First-principles data

* MgSe8Zn7 (space group F-43m), Cr substitutional on Mg (Cr_{Mg}), ordered phase of the alloy: HSE06 (remark: this method missed its lab check) maximum stable charge state 1 e, lowest stable charge state -1 e